{"compound": "S2 Zr9", "space_group": "I4₁/amd, #141", "system": "temperature: 600 K", "method": "r²SCAN", "phonon frequency at which cumulative κ_lat reaches 50% of the total [cm-1]": 47, "phonon frequency at which cumulative κ_lat reaches 90% of the total [cm-1]": 115}